According to SCAN, Ba4O3Se in Pm-3m (remark: doubtful: it includes the strain energy of another functional's geometry) has an E_mix (ref. BaO and BaSe, both Fm-3m) of 307 meV atom⁻¹.